{"compound": "BiMg2O2(PO4)", "space_group": "Pnma", "system": "N_O, 4c site (0.26, 0.25, 0.31), most favorable growth conditions for this defect", "method": "r2SCAN with HSE06 band edges", "formation energy with Fermi level at valence band top (charge +1) [eV]": 2.63, "formation energy with Fermi level at valence band top (charge 0) [eV]": 3.66, "formation energy with Fermi level at valence band top (charge -1) [eV]": 5.97}
{"compound": "Mg2SiO4", "space_group": "Cmc21", "system": "Mg on Si's site, in the growth that favours it most", "method": "r2SCAN with HSE06 band edges", "remark": "further charges may be stable", "formation energy with Fermi level in mid gap [eV]": -1.30}
{"compound": "C16H14CuIN2S3", "space_group": "P-1", "system": "v_H, 2i site, fractional coordinates 0.18, 0.92, 0.2, in equilibrium with the competing phases the host would decompose into", "method": "r2SCAN+rVV10 with HSE06 band edges", "remark": "further charges may be stable", "formation energy with Fermi level at valence band top (charge 0) [eV]": 2.36, "formation energy with Fermi level at valence band top (charge -1) [eV]": 4.12}
{"compound": "SiP", "space_group": "R-3m", "system": "(0001)-oriented surface, outermost layer P, subsurface Si", "method": "r2SCAN+rVV10", "outer atoms move out from slab middle (P) [Å]": 0.00}